First-principles data

## gaseous GaMe2(OtBu)⁻, doublet, anion of: (tert-butoxo)dimethylgallium
ωB97X-D3(BJ) results
remark: the ion is at best metastable
distance from the Ga centre to the nearest ligand C atom: 2.023 Å
longest Ga(center)–C(ligand) distance: 2.036 Å
r(Ga-O): 1.904 Å
angle between two Ga–C bonds: 112 °
smallest C–Ga–O bond angle: 102 °
max. bond angle C-Ga-O: 109 °

## amorphous SiO₂ surface with an OH density of 4.1 nm⁻², reaction O-[C3H9Si]* + Hf(NO3)4 → O-Hf(NO3)3* + [C3H9Si]NO3 at a full inhibitor layer of (dimethylamino)trimethylsilane (bound by SiMe3(NMe2) + H* → SiC3H9* + C2H7N; 2.8 per nm²), 1.45 nm² supercell, gas pressure 10 Pa
transition-state theory on HSE06-D3(BJ)//r²SCAN+rVV10 results
remark: not checked against measurements; one patch of a glass that a learned potential made; the slab has a lower form; with estimated vibrations
Arrhenius activation energy for reaction from the adsorbed state (250 °C): 2.34 eV
log10(k/s⁻¹) from the adsorbed state at 250 °C: -11.0
log10(k_rev/s⁻¹) at 250 °C: 4.7
base-10 logarithm of the reactive sticking coefficient, 250 °C: -23.5

## interstitial H near the a-HfO₂/a-InGaZnO₄ interface, depth of 1.3 Å in amorphous HfO₂ from interface 1, 1 O neighbor(s) in charge state +1, 2 Hf neighbor(s) in charge state -1
TASK results
remark: one site in one model; one charge is only metastable; includes a wider rearrangement of the stack; its depth differs with its charge; the same calculation in HSE06 missed its lab check
trap energy ET − EV for the +1/-1 transition, with respect to the a-InGaZnO₄ valence band: 3.05 eV

## bare W(110) versus amorphous Si₃N₄ with surface densities of 4.3 nm⁻² NH₂ and 4.3 nm⁻² NH, initial uptake of tetraisopropoxohafnium after the inhibitor acetic acid (100 Pa; a full layer wherever it stays), partial pressure of the precursor: 10 Pa
transition-state theory on r²SCAN+rVV10 (no better than guessing on published processes) results
remark: this method missed its lab check on sticking probabilities; first steps on ideal surfaces, not a film's selectivity; one patch of a glass that a learned potential made; the slab has a lower form; this approach missed its lab check on selectivity; uptake on W(110) is rough
log10 of the uptake rate ratio of W(110) to Si₃N₄ at 150 °C: -32.0
log10 of the uptake rate ratio of W(110) to Si₃N₄ at 250 °C: -25.8
log10 of the uptake rate ratio of W(110) to Si₃N₄ at 350 °C: -21.6

## adsorbate-free Ge(001)-(2×1) strained biaxially by +1.5% in the surface plane, reaction BH3(g) → BH2* + H* (dissociative adsorption) at the two atoms of one dimer (bare Ge and bare Ge), 2.64 nm² supercell
rev-vdW-DF2//r²SCAN+rVV10 results
remark: r2SCAN+rVV10 missed its lab check on barriers; other bonds change too
ΔE‡_rev: 0.23 eV

## water-induced Si–N bond scission in aqueous Si(NH₂)₃-N(CH₃)₂ (a molecular model of SiCN), associative reaction in pure water with 3 more waters included explicitly
ωB97M-V/SMD//B3LYP-D4 results
remark: this method missed its lab check
ΔG of the reactant complex vs. separated reactants (25 °C): 6.8 kJ/mol
activation free energy from the separated reactants to the first transition state (Si–O bond formation) at 25 °C: 52.5 kJ/mol
Gibbs free energy of the intermediate (adduct) relative to the separated reactants at 25 °C: -11.3 kJ/mol
ΔG of TS2 vs. separated reactants (Si–N cleavage, 25 °C): -10.0 kJ/mol
ΔGPC relative to isolated reactants (T = 25 °C): -43.0 kJ/mol

## GeF₂Cl + F channel of gas-phase GeF₃Cl dissociation
ωB97M-V//ωB97X-D3(BJ) results
remark: not checked against measurements
BDE at 0 K: 5.17 eV

## polar orthorhombic (Pca21) ZrO2 with uncompensated vacancies on 3.12% of the O sites, (001) film at 0% biaxial strain, Zr32O62 cell, single domain, axis 1 the long one and 3 along the polarization as counted from fluorite
r²SCAN+rVV10 results
remark: not checked against measurements
second-order elastic constant C11: 371 GPa
second-order elastic constant C22: 370 GPa
second-order elastic constant C33: 335 GPa
second-order elastic constant C23: 117 GPa
second-order elastic constant C13: 108 GPa
second-order elastic constant C12: 149 GPa

## As2Se3 (C2/m), interstitial O, with the pure elements as reservoirs
rev-vdW-DF2 with HSE06 band edges results
remark: a lower state may be missing; not checked against measurements
formation energy ΔEf with the Fermi level at the center of the bandgap: -0.64 eV
defect charge state q (EF at midgap): 0.00 e

## Si(100)-(2×1), with one H on each dimer atom, reacted PCl3 (split into Cl2P (on Si) and Cl (on Si)), coverage 0.85 per nm²
r²SCAN on r²SCAN+rVV10 geometries results
remark: other products may be lower
ΔE_vac relative to the adsorbate-free surface: 0.40 eV

## wurtzite-structure GaN with 8.33% of its cation sites occupied by In, (0001) film, in-plane biaxial strain 0%, a single quasi-random Ga₄₄In₄N₄₈ configuration
r²SCAN+rVV10 results
remark: not checked against measurements
clamped static relative permittivity perpendicular to the c axis: 9.82
static dielectric tensor component ε33 at fixed strain: 10.87

## bare Cu(111) surface, Sn atom (bonded to 3 Cu of the surface) of reacted SnI4 (split into I2Sn (on Cu) and 2 × I (on Cu)), adsorbate coverage of 1.14 per nm²
PBEsol ΔSCF on r²SCAN+rVV10 geometries results
remark: its lab check passed, but had no case like this; its calibration, in a metal, may not carry over; other products may be lower
Sn 3d5/2 binding energy (referenced to the Fermi level, calibrated to one measured line): 485.57 eV